First-principles data

According to HSE06, aluminum on gallium's site with extra hydrogen near the interface of amorphous SiO₂ on amorphous InGaZnO₄, model 2 (depth in a-InGaZnO₄ = 2.3 Å, relative to interface 1) (remark: one site in one model; not checked against measurements) has a passivation reaction energy referenced to H₂ molecules, with the Fermi level at mid-gap of amorphous InGaZnO₄ (negative = exothermic) of -1.82 eV.